Formula; Space group; Functional; Density [g/cm^3]; Decomposition energy ΔEd (compound minus competing phases) [meV/atom]; Energy of cohesion [eV per atom]
Ba2(BH4)P; R3m; r²SCAN; 3.55; -50; 3.64